Computed values

Crystal & Symmetry & Theory & Shortest distance from Tl to its first shell of neighbours [Å] & Longest distance from Tl to its first shell of neighbours [Å] \\
\hline
CsK2TlCl4 & P2/m & r2SCAN & 3.291 & 3.293 \\
WTlOBr4 & C2/m & r²SCAN+rVV10 & 3.296 & 3.372 \\